Si-C bond rupture in the SiF3-C6H5 model cluster by OH⁻(aq), representing a pristine or plasma-processed low-k film, 1 M etchant, 3 more waters treated explicitly, associative channel
functional: PBE0-D3(BJ)/SMD//B3LYP-D4
remark: this method missed its lab check
Gibbs free energy of the first intermediate (adduct) relative to the separated reactants at 25 °C: -55.7 kJ mol⁻¹
ΔG(separated reactants → transition state 2) for forming the Si–O bond at 25 °C: -13.5 kJ mol⁻¹
ΔG of the second intermediate vs. separated reactants (adduct, 25 °C): -11.8 kJ mol⁻¹
Gibbs energy of the third transition state relative to the separated reactants (Si-C breaking and H transfer, 25 °C): 71.2 kJ mol⁻¹
Gibbs free energy of the product complex relative to the separated reactants at 25 °C: -147.3 kJ mol⁻¹

wet-etch scission of the Si-Si bond of the phosphorus-doped silicon model cluster SiF3-SiH2PH2 by OH⁻, 1 M etchant, 3 more waters treated explicitly, associative channel
functional: r2SCAN-D4/SMD//B3LYP-D4
remark: this method missed its lab check
Gibbs free energy of the first intermediate (adduct) relative to the separated reactants at 25 °C: -65.2 kJ mol⁻¹
free energy of the Si–Si cleavage transition state TS2 at 25 °C relative to the reactants at infinite separation: -0.3 kJ mol⁻¹
Gibbs energy of the 2nd intermediate with respect to the infinitely separated reactants at 25 °C (bond ruptured, new group attached to the centre): -17.7 kJ mol⁻¹
Gibbs free energy of the product complex relative to the separated reactants at 25 °C: -170.8 kJ mol⁻¹

H3PO4-mediated hydrolytic cleavage of the Si–F bond of Si(OH)3-F in water, 1 M etchant, 3 more waters treated explicitly, associative channel
functional: LC-ωPBE-D3(BJ)/SMD//B3LYP-D4
remark: this method missed its lab check
Gibbs free energy of the first intermediate (adduct) relative to the separated reactants at 25 °C: 39.6 kJ mol⁻¹
Gibbs free energy of the product complex relative to the separated reactants at 25 °C: 28.7 kJ mol⁻¹